Ba$_2$LaAg$_6$(10-10) surface in P6/mmm, hexagonal, thickness t = 7.2 Å by r²SCAN (remark: doubtful) -> density of states within about 0.2 eV of the Fermi level 0.661 states/eV per atom
Au$_5$Sn$_2$Sb$_2$ in C2/m, monoclinic, neutral tin-on-antimony antisite, supercell of 27 atoms by r²SCAN -> mean outward shift of the defect site's first shell of neighbours -0.022 Å, largest shift of a host atom 0.140 Å